Ca3Cd (space group P42/n) / PBEsol / bulk modulus: 25 GPa